Calculated properties

## [In(C₆H₄O₂)₃]3- in aqueous media, distorted octahedral, singlet, ligand bound by 6 phenolic O; ligand, in any protonation state: catecholate
ωB97M-V/SMD//B3LYP-D4 with no outer waters results
Wiberg bond order from In to the ligand's phenolic O: 0.37